First-principles data

| compound | space group | theory | result |
|---|---|---|---|
| Ba₃SiO₅ | P4̄3m | r²SCAN | Kurtz–Perry effective second-harmonic generation coefficient d_KP 4.34 pm/V; d_max for E(2ω) ∥ E(ω) 5.93 pm/V; real part of the refractive index 1.82; Miller coefficient 0.351 pm/V |
| BaBi₂SnS₆ | R3 | r²SCAN | Kurtz–Perry effective second-harmonic generation coefficient d_KP 61.1 pm/V; d_max for E(2ω) ∥ E(ω) 81.3 pm/V; Miller coefficient 0.102 pm/V |
| BiV₃O₉ | C222₁ | r²SCAN | Kurtz–Perry effective second-harmonic generation coefficient d_KP 0.89 pm/V; d_max for E(2ω) ∥ E(ω) 1.22 pm/V; Miller coefficient 0.022 pm/V |
| Ba2BiInSe5 | Cmc21 | r²SCAN | Kurtz–Perry effective second-harmonic generation coefficient d_KP 10.4 pm/V; d_max for E(2ω) ∥ E(ω) 17.3 pm/V; Miller coefficient 0.041 pm/V |
| brownmillerite Sr₂ScGaO₅ | - | r²SCAN | Kurtz–Perry effective second-harmonic generation coefficient d_KP 0.94 pm/V; d_max for E(2ω) ∥ E(ω) 1.32 pm/V; Miller coefficient 0.051 pm/V |
| CaSc2TiO6 | R3 | r²SCAN | Kurtz–Perry effective second-harmonic generation coefficient d_KP 2.62 pm/V; d_max for E(2ω) ∥ E(ω) 3.92 pm/V; Miller coefficient 0.061 pm/V |
| Sr₂YAlS₅ | Cmc2₁ | r²SCAN | Kurtz–Perry effective second-harmonic generation coefficient d_KP 2.69 pm/V; d_max for E(2ω) ∥ E(ω) 4.18 pm/V; Miller coefficient 0.047 pm/V |
| MgCdS2 | P-4m2 | r²SCAN | Kurtz–Perry effective second-harmonic generation coefficient d_KP 5.36 pm/V; d_max for E(2ω) ∥ E(ω) 7.32 pm/V; Miller coefficient 0.123 pm/V |